Formula, Theory, Remark, Reaction energy (each species adsorbed separately) [eV]
decomposition of surface-bound Ru(CH3C(CH2)CHC(CH2)CH2) to adsorbed Ru and adsorbed CH3C(CH2)CHC(CH2)CH2 on ruthenium (10-15), r²SCAN+rVV10//rev-vdW-DF2, this method puts whole depositions too far uphill, -0.20